We ran r2SCAN+rVV10 on thorium oxysulfide in No. 129 and found that its frequency of the lowest-lying optical mode is 95 1/cm, its frequency of the highest optical mode at the Γ point (LO–TO splitting included) is 585 1/cm and its total bandwidth of hyperbolic dispersion is 336 1/cm.
When INbO2 in No. 11 is calculated with r2SCAN+rVV10, the frequency of the lowest-lying optical mode is 50 1/cm, the frequency of the highest optical mode at the Γ point (LO–TO splitting included) is 849 1/cm, the total bandwidth of hyperbolic dispersion is 435 1/cm and the lowest IR-active phonon frequency is 78 1/cm.